DFT results

Within transition-state theory on ωB97M(2)//PBE0-D3(BJ), the gas-phase reaction Nb(NMe2)5 + H2O → Nb(NMe2)4(OH) + HNMe2 (remark: not checked against measurements; the reactants first form a complex; the barrier from the reactants' complex may be much higher) is found to have a log10 of the pseudo-first-order rate constant in s⁻¹ at 100 Pa of co-reactant and 200 °C of 2.9, a log10 of the pseudo-first-order rate constant in s⁻¹ at 100 Pa of co-reactant and 300 °C of 2.7 and a log10 of the pseudo-first-order rate constant in s⁻¹ at 100 Pa of co-reactant and 400 °C of 2.6. the gas-phase reaction Hf(OiPr)4 + H2O → Hf(OH)(OiPr)3 + iPrOH was studied in transition-state theory on r2SCAN-D4//PBE0-D3(BJ) (remark: not checked against measurements; the saddle lies below the separated products; the reactants first form a complex; the barrier from the reactants' complex may be much higher), where its log10 of the pseudo-first-order rate constant in s⁻¹ at 100 Pa of co-reactant and 200 °C equals 2.4, its log10 of the pseudo-first-order rate constant in s⁻¹ at 100 Pa of co-reactant and 300 °C equals 2.0 and its log10 of the pseudo-first-order rate constant in s⁻¹ at 100 Pa of co-reactant and 400 °C equals 1.8. the gas-phase reaction TiCp2Me2 + NH3 → TiCp2Me(NH2) + CH4 was studied in transition-state theory on PBE0-D3(BJ) (remark: not checked against measurements; the barrier from the reactants' complex may be much higher), where its log10 of the pseudo-first-order rate constant in s⁻¹ at 100 Pa of co-reactant and 200 °C equals -12.1, its log10 of the pseudo-first-order rate constant in s⁻¹ at 100 Pa of co-reactant and 300 °C equals -9.7 and its log10 of the pseudo-first-order rate constant in s⁻¹ at 100 Pa of co-reactant and 400 °C equals -7.9. the gas-phase reaction Ir(iPr-amd)(CO)2 + NH3 → Ir(NH2)(CO)2 + HiPr-amd (iPr-amd: N,N'-diisopropylacetamidinato) was studied in transition-state theory on PBE0-D3(BJ) (remark: not checked against measurements; the saddle lies below the separated products; the barrier from the reactants' complex may be much higher), where its log10 of the pseudo-first-order rate constant in s⁻¹ at 100 Pa of co-reactant and 200 °C equals -5.5, its log10 of the pseudo-first-order rate constant in s⁻¹ at 100 Pa of co-reactant and 300 °C equals -2.9 and its log10 of the pseudo-first-order rate constant in s⁻¹ at 100 Pa of co-reactant and 400 °C equals -1.1.